Simulation summary

According to optB88-vdW//rev-vdW-DF2, HCOOH* + Br* → HCOO* + HBr* on Mo(110) (5.3 Br/nm² precoverage) (cell cross-section 1.12 nm^2) (remark: the same calculation in rev-vdW-DF2 missed its lab check on clean surfaces' barriers; the layer rearranges into a higher form than its reference, and a lower one may exist) has an activation barrier with respect to the separately adsorbed reactants of 1.27 eV, an Ea,rev (from separately adsorbed products) of 0.41 eV and a change in transition-state energy from the clean surface, with both energies relative to the gas of 1.09 eV. According to RPBE//rev-vdW-DF2, Ru(0001) with adsorbed Ru(C2H5) (remark: the same calculation in rev-vdW-DF2 missed its lab check) has a reaction energy of formation from solid ruthenium, gaseous CH4 and gaseous H2 of 2.46 eV. At the PBEsol on rescaled r²SCAN geometries level, interstitial O in Ru2Al3 in I4/mmm (most stable site, O taken from H2O with release of H2) (remark: not checked against measurements) shows a solution energy E_sol excluding zero-point energy of 1.40 eV and a ΔE_sol (with r2SCAN ZPE correction) of 1.20 eV. At the DFT (r2SCAN) level, a Ga atom (bonded to 4 O; 3.57 Å from the defect) at an O vacancy (charge 0; the missing O was bonded to 1 Ga and 2 Zn; nearest metals Ga at 1.5 Å, Zn at 1.5 Å, Zn at 2.2 Å, Ga at 3.2 Å and Ga at 3.6 Å) in am-InGaZnO4 (remark: such values missed their lab check; a learned potential made the glass) shows a C_Q(⁷¹Ga) of 21.1 MHz and an electric field gradient asymmetry parameter of 0.20. At the ωB97M-V//r²SCAN+rVV10 with a CCSD(T) cluster correction level, the etch step (*CH2)2(*O)SiF + CH3F(g) → (*CH2)(*O)SiF2 + *CH2(CH3) (CH3F breaking the Si-C back bond; CH2 in place of two of the site's O neighbours) on α-cristobalite SiO2(101) with 4.9 Q3 silanols per nm² (1.63 nm^2 surface supercell) (remark: r2SCAN+rVV10 missed its lab check on barriers) shows an intrinsic barrier from the adsorbed state of 3.72 eV, a ΔETS (relative to the separated reactants) of 3.29 eV and an Ea,rev of 2.14 eV. At the DFT (LDA) level, wz-Al0.83Sc0.17N with a cation-site Gd concentration of 8.33% (single-domain, fully relaxed Al36Sc8Gd4N48 supercell, one special quasi-random structure) (remark: not checked against measurements) shows a piezoelectric constant e33 of 2.31 C/m2, a piezoelectric constant e31 of -0.76 C/m2, a piezoelectric constant e15 of -0.35 C/m2 and an effective thin-film piezoelectric coefficient e31,f of -2.03 C/m2. At the r²SCAN+rVV10 level, the reaction HBr(g) → HBr(surface, split or whole) on initially clean rutile TiO2(110) with 3.5 adsorbed HBr molecules per nm² (1.15 nm^2 surface supercell) (remark: not checked against measurements; sensitive to the slab's thickness) shows an average ΔE of reaction over the coverage range from zero to the present coverage of -1.36 eV and a mean energy change of the reaction on going from 2.6 nm⁻² to this coverage of -1.14 eV. At the DFT-PBEsol level, polar o-Hf0.5Zr0.5O2 with 12.5% of the cations replaced by Al and 3.12% of the O sites left vacant as compensation (coherently strained (111) film, 0% biaxial, disorder represented by one Hf14Zr14Al4O62 quasirandom cell, single ferroelectric domain, 1-axis long, 3-axis parallel to the fluorite-referenced polarization) (remark: not checked against measurements; a more distorted form of the stress-free polar phase is lower; linear only in small strains) shows a stiffness tensor element c44 of 69 GPa, a stiffness tensor element c55 of 27 GPa and a stiffness tensor element c66 of 63 GPa. According to PBE0-D3(BJ)//ωB97X-D3(BJ), the gas-phase dissociation GeHMe → GeMe + H (remark: not checked against measurements) has a bond dissociation energy at 0 K of 2.79 eV. At the hybrid DFT (HSE06) level, Pt on Si's site next to interstitial H in diamond cubic Si in Fd-3m (net spin 0 μB at charge +1 and 1 μB at charge 0) (remark: such barriers missed their lab check, and real ones can be far lower) shows an Eb (Marcus), electron capture, q = +1 of 0.65 eV. At the binary-encounter-Bethe (BEB) theory on Hartree-Fock orbitals with an ωB97M-V threshold level, gaseous SrF2 (name: strontium difluoride) (remark: not checked against measurements) shows a 12 eV total electron ionisation (EI) cross-section of 0.0874 Å², a 15 eV total electron ionisation (EI) cross-section of 0.678 Å², a 20 eV total electron ionisation (EI) cross-section of 1.89 Å², a 30 eV total electron ionisation (EI) cross-section of 3.52 Å², a 50 eV total electron ionisation (EI) cross-section of 5.00 Å² and a 70 eV total electron ionisation (EI) cross-section of 5.51 Å². According to DFT (r2SCAN), substitutional Al on the Mo sublattice at the (211) twin boundary in C11b MoSi2 (substitutional at the most compressed Mo site, one solute per 0.85 nm²) (remark: not checked against measurements) has a solute segregation energy, referenced to a substitutional site in bulk MoSi2 (negative values favour segregation) of -0.88 eV. At the HSE06 on r²SCAN geometries level, a Ga atom (bonded to 5 O; to 4 O without the defect; 3.63 Å from the defect) at an O vacancy (charge +2; the missing O was bonded to 3 Ga; nearest metals Ga at 2.4 Å, Ga at 2.5 Å, Ga at 2.6 Å, Ga at 3.5 Å and Ga at 3.5 Å) in amorphous Ga2O3 (remark: such values missed their lab check; a learned potential made the glass; includes a lasting rearrangement of the glass) shows a C_Q(⁷¹Ga) of -14.6 MHz.